DFT results

Compound  Symmetry  Case  Method  Theoretical electronic band gap [eV]
Pt2 Rh1 Sc4 Zn1  No. 166  (10-10) surface, 5.3 Å film  HSE12s  0.00
L12 AgCu3  No. 221  (111) surface, 6.4 Å film  LDA (VWN)  0.00